{"compound": "FeCo4Ni3", "space_group": "Pmm2", "method": "AM05", "remark": "doubtful: it includes the strain energy of another functional's geometry", "formation energy [eV per atom]": 0.0}
{"compound": "trigonal Rb3Cl2Br", "space_group": "No. 164", "method": "DFT-LDA", "theoretical band gap [eV]": 4.4}
{"compound": "trigonal PbMg7S6Se2", "space_group": "No. 156", "system": "at the lattice parameters of CdMg7S6Se2", "method": "HLE16", "remark": "doubtful", "hole mass (harmonic mean over directions) [m_e]": 5.375}
{"compound": "Hf4TiMo", "space_group": "Amm2", "method": "DFT (r2SCAN)", "formation energy [eV per atom]": 0.0}